Calculated properties

- underdense amorphous InGaZnO4 of density 5.24 g/cm³, O atom (bonded to 2 In and 1 Zn; 3.77 Å from the defect) at interstitial H (charge -1; as H on metal; nearest metals Ga at 1.5 Å, Ga at 2.8 Å, Zn at 3.0 Å, Ga at 3.1 Å and Zn at 3.7 Å): HSE06 on r²SCAN geometries (remark: such values missed their lab check; a learned potential made the glass; usually not the lowest form at this charge) oxygen-17 quadrupolar coupling C_Q 3.39 MHz